First-principles data

A neutral Pt monovacancy (VPt) in Cu₅Pt (Cmmm) (36-atom supercell) was studied in DFT-PBEsol, where its DOS near E_F (about ±0.4 eV) equals 0.340 states/eV per atom.
A (112̄0)-oriented surface of Al₃GaSb₄ (R3m) (thickness t = 8.8 Å) was studied in DFT-PBE, where its electron affinity χ equals 4.03 eV.